DFT results

PBEsol gives a neutral In-on-Al antisite (In_Al) (site 2 of 4) in trigonal Al₄In₂NAs₅ [P3m1] (cell size N_atoms = 36) a calculated energy separation between the highest filled and lowest empty states of 0.000 eV.
PBE+D3(BJ) gives a neutral W monovacancy (V_W) (site 2 of 4) in trigonal W₄SSe₇ [P3m1] (cell size N_atoms = 36) a calculated energy separation between the highest filled and lowest empty states of 0.000 eV.
PBE gives a neutral Cu interstitial in GeSi2 [C2/m] (36-atom cell) a calculated energy separation between the highest filled and lowest empty states of 0.000 eV.
WC gives Zn on the Al site (Zn_Al) (site 1 of 6) in trigonal Al₂AsSb [P3m1] (16.7% Zn doping) a calculated energy separation between the highest filled and lowest empty states of 0.000 eV.
PBE0 gives Mn substituting for Al (site 2 of 3) in GaAlN2 [P3m1] (1 in 12) a calculated energy separation between the highest filled and lowest empty states of 1.979 eV, a total spin moment m_s of the cell of 4 Bohr magnetons and a maximum spin magnetic moment on a single atom of 3.680 Bohr magnetons.
HSE06 predicts that a neutral Te monovacancy (V_Te) in hexagonal CdTe (cell size N_atoms = 36) has a calculated energy separation between the highest filled and lowest empty states of 1.615 eV.
PBE gives Si substituting for Sb (next to 4 Ga) in Ga2AlAsSb2 [C2] (1 in 10) (remark: doubtful: it relaxed to a cell whose proportions differ from the given one's by over 8%) a calculated energy separation between the highest filled and lowest empty states of 0.000 eV.
RPBE gives WSTe [P-6m2] a calculated energy separation between the highest filled and lowest empty states of 0.000 eV.
PBEsol gives a neutral Ge monovacancy (V_Ge) (site 1 of 7) in monoclinic Ge₇Si₃ [Cm] (cell size N_atoms = 30) a calculated energy separation between the highest filled and lowest empty states of 0.000 eV.
HSE06 predicts that a neutral Se monovacancy (V_Se) in trigonal Hf₃S₅Se [P3m1] (cell size N_atoms = 36) has a calculated energy separation between the highest filled and lowest empty states of 0.000 eV.
PBEsol predicts that neutral Cu at an interstitial site (Cuᵢ) in diamond cubic Si (cell size N_atoms = 54) has a calculated energy separation between the highest filled and lowest empty states of 0.000 eV.
PBEsol predicts that O on the N site (O_N) (next to 1 Ge and 3 Zn) in rhombohedral ZnGeN₂ [R3m] (1 in every 14, with -0.8% equibiaxial strain parallel to (0001) in the ordered crystal's frame) has a calculated energy separation between the highest filled and lowest empty states of 0.000 eV.
PBEsol0 predicts that a neutral Al interstitial in InGa2Al3N6 [P3m1] (48-atom cell) has a calculated energy separation between the highest filled and lowest empty states of 1.131 eV, a total spin moment m_s of the cell of 1 Bohr magnetons and a maximum spin magnetic moment on a single atom of 0.128 Bohr magnetons.
PBE gives a neutral S vacancy (next to 3 Sn) in TiSn3S8 [R-3m] (24-atom cell) a calculated energy separation between the highest filled and lowest empty states of 0.169 eV.
B3LYP predicts that a neutral vacancy (V_Ge) (site 1 of 2) in tetragonal Ge [P4₃2₁2] (cell size N_atoms = 24) (remark: doubtful: the step to a band edge, which was taken from another method's bands, may not hold here) has a calculated energy separation between the highest filled and lowest empty states of 0.000 eV.
vdW-DF-C09 predicts that trigonal GaIn₂B₃N₃P₃ [P31m] has a calculated energy separation between the highest filled and lowest empty states of 0.058 eV.
PBEsol predicts that a neutral Sn monovacancy (V_Sn) in rhombohedral Sn₃Ge₃N₈ [R3̄m] (cell size N_atoms = 28) has a calculated energy separation between the highest filled and lowest empty states of 0.000 eV.
PBE predicts that a neutral Si monovacancy (V_Si) (site 7 of 7) in rhombohedral SnSi₁₁ [R3] (cell size N_atoms = 24) has a calculated energy separation between the highest filled and lowest empty states of 0.000 eV.
LDA gives C on the N site (C_N) (site 3 of 3) in rhombohedral AlSc₄N₅ [R3̄m] (1 in every 20 substituted) a calculated energy separation between the highest filled and lowest empty states of 0.000 eV.
r2SCAN gives Pb substituting for Ag (8-fold site) in beta-Ag2Te [P21/c] (6.25% Pb) a calculated energy separation between the highest filled and lowest empty states of 0.000 eV.
PBEsol predicts that P on the Te site (P_Te) (next to 4 Cd) in trigonal HgCd₃STe₃ [P3m1] (16.7% P doping) has a calculated energy separation between the highest filled and lowest empty states of 0.000 eV.
LDA gives Sn substituting for As in Mg3AsSb [Pm] (1 in 6) a calculated energy separation between the highest filled and lowest empty states of 0.000 eV.
LDA gives Bi on the Mo site (Bi_Mo) in 2H-MoSSe (1 in every 8 substituted) a calculated energy separation between the highest filled and lowest empty states of 0.000 eV.
LDA gives a neutral Ge vacancy (site 2 of 7) in Ge7Si [P3m1] (32-atom cell) a calculated energy separation between the highest filled and lowest empty states of 0.000 eV.
RPBE predicts that a neutral Co monovacancy (V_Co) in rutile-type CoF₂ (cell size N_atoms = 24) has a calculated energy separation between the highest filled and lowest empty states of 0.000 eV.
vdW-DF-cx predicts that a neutral Si-on-Ge antisite (Si_Ge) (site 2 of 2) in monoclinic Ge₃Si [C2/m] (32-atom supercell under +0.8% (100) biaxial strain ({111} of the parent cubic lattice)) has a calculated energy separation between the highest filled and lowest empty states of 0.198 eV.
PBE predicts that a neutral Hg monovacancy (V_Hg) in rhombohedral HgLiP [R3m] (24-atom simulation cell, +3% equibiaxial strain parallel to (111)) has a calculated energy separation between the highest filled and lowest empty states of 0.000 eV.
PBE gives a neutral Pd-on-Pt antisite (Pd_Pt) in monoclinic PdPtTe₄ [P2₁/c] (cell size N_atoms = 24) a calculated energy separation between the highest filled and lowest empty states of 0.000 eV.
LDA predicts that a neutral Si monovacancy (V_Si) (next to 2 Si and 2 Sn) in orthorhombic Si₂GeSn [Pmm2] (biaxial ε_∥ = +2% on (001) ≡ {001}_tet, 32 atoms/cell) has a calculated energy separation between the highest filled and lowest empty states of 0.000 eV.
PBEsol predicts that a neutral Ge vacancy (site 2 of 5) in Ge5Si3 [Cm] (32-atom cell) has a calculated energy separation between the highest filled and lowest empty states of 0.000 eV.
r2SCAN predicts that Ga substituting for Si in Ge5Si [Cm] (under +1.5% of biaxial strain in the (11-20) plane ({110} on the underlying cubic axes), 11.1% Ga) has a calculated energy separation between the highest filled and lowest empty states of 0.000 eV.
LDA gives a neutral Cr vacancy in AuCrO2 [C2/m] (32-atom cell) a calculated energy separation between the highest filled and lowest empty states of 0.000 eV.